{"compound": "Re-Ru-Rh compound ReRuRh", "space_group": "Cmcm", "method": "DFT-r2SCAN", "theoretical band gap [eV]": 0.00}
{"compound": "Ta2VB4C", "space_group": "P63/mmc", "method": "DFT-r2SCAN", "remark": "the magnetic order is undecided", "net magnetic moment [μB/atom]": 0.00}
{"compound": "ThGeS3", "space_group": "Pnma", "method": "r²SCAN+rVV10", "density [g/cm³]": 5.04, "energy above competing phases [meV/atom]": 176, "cohesive energy [eV/atom]": 5.27}
{"compound": "rubidium potassium bromide RbKBr2", "space_group": "Fm-3m", "method": "r²SCAN0", "theoretical band gap [eV]": 6.34}